[transition-state theory with Eckart tunneling on PW6B95-D3(BJ)//ωB97X-D3(BJ)] protonolysis reaction SnCl4 + (CH3)3CNH2 → Sn((CH3)3CNH)Cl3 + HCl in the gas phase (remark: the same calculation in ωB97M-V missed its lab check on rates): log10 of the high-pressure-limit rate constant (cm³ molecule⁻¹ s⁻¹) at 100 °C = -20.6, log10 of the high-pressure-limit rate constant (cm³ molecule⁻¹ s⁻¹) at 200 °C = -19.4, log10 of the high-pressure-limit rate constant (cm³ molecule⁻¹ s⁻¹) at 300 °C = -18.7, log10 of the high-pressure-limit rate constant (cm³ molecule⁻¹ s⁻¹) at 400 °C = -18.1
[transition-state theory with Eckart tunneling on PBE0-D3(BJ)//ωB97X-D3(BJ)] the gas-phase oxidative addition Ni(PF3)3 + CH3CH2I → Ni(C2H5)I(PF3)3 (remark: the same calculation in ωB97M-V missed its lab check on rates; may be far slower at low pressure; backside and radical paths weren't searched): log10 of the high-pressure-limit rate constant (cm³ molecule⁻¹ s⁻¹) at 100 °C = -22.8, log10 of the high-pressure-limit rate constant (cm³ molecule⁻¹ s⁻¹) at 200 °C = -21.3, log10 of the high-pressure-limit rate constant (cm³ molecule⁻¹ s⁻¹) at 300 °C = -20.3, log10 of the high-pressure-limit rate constant (cm³ molecule⁻¹ s⁻¹) at 400 °C = -19.5
[transition-state theory with Eckart tunneling on r2SCAN-D4//ωB97X-D3(BJ) (ωB97X-V for some structures)] gas-phase ligand-exchange reaction Co(CH2CHCH2)(CO)3 + AlH(CH3)2 → CoH(CO)3 + Al(CH2CHCH2)(CH3)2 (remark: not checked against measurements): log10 of the high-pressure-limit rate constant (cm³ molecule⁻¹ s⁻¹) at 100 °C = -25.2, log10 of the high-pressure-limit rate constant (cm³ molecule⁻¹ s⁻¹) at 200 °C = -23.0, log10 of the high-pressure-limit rate constant (cm³ molecule⁻¹ s⁻¹) at 300 °C = -21.4, log10 of the high-pressure-limit rate constant (cm³ molecule⁻¹ s⁻¹) at 400 °C = -20.4
[transition-state theory with Eckart tunneling on ωB97M-V//ωB97X-D3(BJ)] gas-phase ligand-exchange reaction TaH3Br2 + SiH4 → TaH4Br + SiH3Br (remark: not checked against measurements): log10 of the high-pressure-limit rate constant (cm³ molecule⁻¹ s⁻¹) at 100 °C = -25.0, log10 of the high-pressure-limit rate constant (cm³ molecule⁻¹ s⁻¹) at 200 °C = -22.6, log10 of the high-pressure-limit rate constant (cm³ molecule⁻¹ s⁻¹) at 300 °C = -21.1, log10 of the high-pressure-limit rate constant (cm³ molecule⁻¹ s⁻¹) at 400 °C = -20.1
[transition-state theory with Eckart tunneling on PBE0-D3(BJ)//ωB97X-D3(BJ)] gas-phase ligand-exchange reaction MoBr4 + SiCl4 → MoBr3Cl + SiBrCl3 (remark: not checked against measurements; a lower saddle may exist): log10 of the high-pressure-limit rate constant (cm³ molecule⁻¹ s⁻¹) at 100 °C = -29.1, log10 of the high-pressure-limit rate constant (cm³ molecule⁻¹ s⁻¹) at 200 °C = -26.0, log10 of the high-pressure-limit rate constant (cm³ molecule⁻¹ s⁻¹) at 300 °C = -24.0, log10 of the high-pressure-limit rate constant (cm³ molecule⁻¹ s⁻¹) at 400 °C = -22.6
[transition-state theory with Eckart tunneling on PW6B95-D3(BJ)//ωB97X-D3(BJ)] gas-phase oxidative addition Rh[MeNC(Me)NMe](CO)2 + Si2H6 → Rh[MeNC(Me)NMe](SiH3)2(CO)2, Me-amd: N,N'-dimethylacetamidinate (remark: the same calculation in ωB97M-V missed its lab check on rates; may be far slower at low pressure): log10 of the high-pressure-limit rate constant (cm³ molecule⁻¹ s⁻¹) at 100 °C = -21.0, log10 of the high-pressure-limit rate constant (cm³ molecule⁻¹ s⁻¹) at 200 °C = -19.7, log10 of the high-pressure-limit rate constant (cm³ molecule⁻¹ s⁻¹) at 300 °C = -18.9, log10 of the high-pressure-limit rate constant (cm³ molecule⁻¹ s⁻¹) at 400 °C = -18.3
[transition-state theory with Eckart tunneling on PW6B95-D3(BJ)//ωB97X-D3(BJ)] gas-phase reaction Al(CH3)3 + SiCl(OSiH3)3 → Al(CH3)2Cl + Si(CH3)(OSiH3)3, second reactant: a molecular model of a chloride; surface modeled: silica (remark: not checked against measurements): log10 of the high-pressure-limit rate constant (cm³ molecule⁻¹ s⁻¹) at 100 °C = -25.9, log10 of the high-pressure-limit rate constant (cm³ molecule⁻¹ s⁻¹) at 200 °C = -23.8, log10 of the high-pressure-limit rate constant (cm³ molecule⁻¹ s⁻¹) at 300 °C = -22.4, log10 of the high-pressure-limit rate constant (cm³ molecule⁻¹ s⁻¹) at 400 °C = -21.4
[transition-state theory with Eckart tunneling on CCSD(T)//ωB97X-D3(BJ)] the gas-phase protolysis Zn(C2H5)(NH2) + NH3 → Zn(NH2)2 + C2H6 (remark: the same calculation in ωB97M-V missed its lab check on rates; its basis overbinds saddles with such heavy atoms, so the barrier is probably too low): log10 of the high-pressure-limit rate constant (cm³ molecule⁻¹ s⁻¹) at 100 °C = -27.4, log10 of the high-pressure-limit rate constant (cm³ molecule⁻¹ s⁻¹) at 200 °C = -24.6, log10 of the high-pressure-limit rate constant (cm³ molecule⁻¹ s⁻¹) at 300 °C = -22.7, log10 of the high-pressure-limit rate constant (cm³ molecule⁻¹ s⁻¹) at 400 °C = -21.2